Compound, Case, Method, ¹³C Fermi contact term a [MHz], ¹³C anisotropic hyperfine parameter b (A∥ = a + 2b) [MHz], net spin within the atom's Voronoi cell [electrons]
4H-silicon carbide, "Cl–Ti complex (Cl_C–Ti_Si), 4H polytype, charge +2, spin 1/2, on the quasi-cubic site of C and the quasi-cubic site of Si, about Cs symmetry, nucleus: C with 3 Si at 1.83 to 1.88 Å and 1 Ti at 1.96 Å, 1.96 Å from the atom with the most spin", PBEsol on HSE06 geometries, -6.19, 0.63, -0.004